Calculated properties

Ni$_2$MnAl(331) slab (Fm-3m)
functional: r2SCAN meta-GGA
work function: 4.39 eV

MnCoP(100) slab (Pnma)
functional: r2SCAN meta-GGA
work function: 3.62 eV